Simulation summary

According to DFT-PBEsol, Nb2N3 (Pnma) has a formation energy of -1.12 eV per atom. According to DFT-r2SCAN, LiMgFeH7 (C222_1) has a formation energy of -0.22 eV per atom.